Computed values

Hf12Zr3CrC16 [Im-3m] by r2SCAN → ΔH_f -0.96 eV/atom
Cu₃O₃Y [R-3c] by r2SCAN → ΔH_f -1.15 eV/atom
W3Ge2 [P21/m], no spin by r2SCAN → ΔH_f 0.16 eV/atom
Cu3Ga2P4 [P-4m2], no spin by r2SCAN+rVV10 → ΔH_f -0.21 eV/atom